Computed values

1. LiMgAlH6 (space group P321): r²SCAN with spin–orbit coupling valence-band spin splitting Δ_v 0.00 meV, CB spin splitting 0.00 meV
2. C₈H₉BrOS (space group P-1): r²SCAN with spin–orbit coupling valence-band spin splitting Δ_v 0.00 meV, valence-band linear Rashba/Dresselhaus spin-splitting coefficient 0.00 eV Å, CB spin splitting 0.00 meV, CB spin-splitting coefficient α 0.00 eV Å
3. RbBi₂Br₇ (rubidium bismuth bromide) (space group P-1): r²SCAN with spin–orbit coupling valence-band spin splitting Δ_v 0.00 meV, valence-band linear Rashba/Dresselhaus spin-splitting coefficient 0.00 eV Å, CB spin splitting 0.00 meV, CB spin-splitting coefficient α 0.00 eV Å
4. HgV2O6 (space group Pbca): r²SCAN with spin–orbit coupling valence-band spin splitting Δ_v 0.00 meV, valence-band linear Rashba/Dresselhaus spin-splitting coefficient 0.00 eV Å, CB spin splitting 0.00 meV, CB spin-splitting coefficient α 0.00 eV Å
5. Na₂Co(AsO₄)(CO₃) (space group P2₁/m): r²SCAN with spin–orbit coupling valence-band spin splitting Δ_v 0.00 meV, valence-band linear Rashba/Dresselhaus spin-splitting coefficient 0.00 eV Å, CB spin splitting 0.00 meV, CB spin-splitting coefficient α 0.00 eV Å
6. Na2Si2Se5 (space group Cmcm): r²SCAN with spin–orbit coupling valence-band spin splitting Δ_v 0.00 meV, valence-band linear Rashba/Dresselhaus spin-splitting coefficient 0.00 eV Å, CB spin splitting 0.00 meV, CB spin-splitting coefficient α 0.00 eV Å
7. Cs₂Tl₃Cl₅ (cesium thallium chloride) (space group C2/m): r²SCAN with spin–orbit coupling valence-band spin splitting Δ_v 0.00 meV, valence-band linear Rashba/Dresselhaus spin-splitting coefficient 0.00 eV Å, CB spin splitting 0.00 meV, CB spin-splitting coefficient α 0.00 eV Å
8. Nb2Se9 (space group C2/c): r²SCAN with spin–orbit coupling valence-band spin splitting Δ_v 0.00 meV, valence-band linear Rashba/Dresselhaus spin-splitting coefficient 0.00 eV Å, CB spin splitting 0.00 meV, CB spin-splitting coefficient α 0.00 eV Å
9. C₆H₇NO₅ (space group P-1): r²SCAN with spin–orbit coupling valence-band spin splitting Δ_v 0.00 meV, valence-band linear Rashba/Dresselhaus spin-splitting coefficient 0.00 eV Å, CB spin splitting 0.00 meV, CB spin-splitting coefficient α 0.00 eV Å
10. Bi₂(SeO₃)₃ (bismuth(III) selenite) (space group P2₁/c): r²SCAN with spin–orbit coupling valence-band spin splitting Δ_v 0.00 meV, valence-band linear Rashba/Dresselhaus spin-splitting coefficient 0.00 eV Å, CB spin splitting 0.00 meV, CB spin-splitting coefficient α 0.00 eV Å
11. Ca₃Ge₄ (calcium germanide) (space group P6₃/m): r²SCAN with spin–orbit coupling valence-band spin splitting Δ_v 0.00 meV, valence-band linear Rashba/Dresselhaus spin-splitting coefficient 0.00 eV Å, CB spin splitting 0.00 meV, CB spin-splitting coefficient α 0.00 eV Å
12. CsRbZnBr₄ (cesium rubidium zinc bromide) (space group P2₁/m): r²SCAN with spin–orbit coupling valence-band spin splitting Δ_v 0.00 meV, valence-band linear Rashba/Dresselhaus spin-splitting coefficient 0.00 eV Å, CB spin splitting 0.00 meV, CB spin-splitting coefficient α 0.00 eV Å
13. ordered SrTe₀.₅Se₀.₂₅S₀.₂₅ (space group P2/m): r²SCAN with spin–orbit coupling valence-band spin splitting Δ_v 0.00 meV, valence-band linear Rashba/Dresselhaus spin-splitting coefficient 0.00 eV Å, CB spin splitting 0.00 meV, CB spin-splitting coefficient α 0.00 eV Å
14. K₄Y₃InS₈ (potassium yttrium indium sulfide) (space group R-3m): r²SCAN with spin–orbit coupling valence-band spin splitting Δ_v 0.00 meV, valence-band linear Rashba/Dresselhaus spin-splitting coefficient 0.00 eV Å, CB spin splitting 0.00 meV, CB spin-splitting coefficient α 0.00 eV Å
15. Li₂SnBr₆ (lithium tin bromide) (space group R-3): r²SCAN with spin–orbit coupling valence-band spin splitting Δ_v 0.00 meV, valence-band linear Rashba/Dresselhaus spin-splitting coefficient 0.00 eV Å, CB spin splitting 0.00 meV, CB spin-splitting coefficient α 0.00 eV Å
16. Mg₂CdO₃ (magnesium cadmium oxide) (space group P-3m1): r²SCAN with spin–orbit coupling valence-band spin splitting Δ_v 0.00 meV, valence-band linear Rashba/Dresselhaus spin-splitting coefficient 0.00 eV Å, CB spin splitting 0.00 meV, CB spin-splitting coefficient α 0.00 eV Å
17. K6Tl2Sb3 (space group C2/c): r²SCAN with spin–orbit coupling valence-band spin splitting Δ_v 0.00 meV, valence-band linear Rashba/Dresselhaus spin-splitting coefficient 0.00 eV Å, CB spin splitting 0.00 meV, CB spin-splitting coefficient α 0.00 eV Å
18. La₂ZnHfO₆ (lanthanum zinc hafnium oxide) (space group R-3): r²SCAN with spin–orbit coupling valence-band spin splitting Δ_v 0.00 meV, valence-band linear Rashba/Dresselhaus spin-splitting coefficient 0.00 eV Å, CB spin splitting 0.00 meV, CB spin-splitting coefficient α 0.00 eV Å
19. C₈H₂₀N₄P₂S₂ (space group P2₁/c): r²SCAN with spin–orbit coupling valence-band spin splitting Δ_v 0.00 meV, valence-band linear Rashba/Dresselhaus spin-splitting coefficient 0.00 eV Å, CB spin splitting 0.00 meV, CB spin-splitting coefficient α 0.00 eV Å
20. Sr₂LaF₇ (strontium lanthanum fluoride) (space group P3m1): r²SCAN with spin–orbit coupling valence-band spin splitting Δ_v 0.00 meV, CB spin splitting 67 meV
21. schuetteite (basic mercury(II) sulfate) (space group P3₁21): r²SCAN with spin–orbit coupling valence-band spin splitting Δ_v 10 meV, valence-band linear Rashba/Dresselhaus spin-splitting coefficient 0.10 eV Å, CB spin splitting 0.00 meV
22. C3H8NO6PZn (space group P21/c): r²SCAN with spin–orbit coupling valence-band spin splitting Δ_v 0.00 meV, valence-band linear Rashba/Dresselhaus spin-splitting coefficient 0.00 eV Å, CB spin splitting 0.00 meV, CB spin-splitting coefficient α 0.00 eV Å
23. Cs₂AgCl₅ (cesium silver chloride) (space group I4mm): r²SCAN with spin–orbit coupling valence-band spin splitting Δ_v 5 meV, valence-band linear Rashba/Dresselhaus spin-splitting coefficient 0.07 eV Å, CB spin splitting 4 meV
24. PtSnSe₄ (platinum tin selenide) (space group C2/m): r²SCAN with spin–orbit coupling valence-band spin splitting Δ_v 0.00 meV, valence-band linear Rashba/Dresselhaus spin-splitting coefficient 0.00 eV Å, CB spin splitting 0.00 meV, CB spin-splitting coefficient α 0.00 eV Å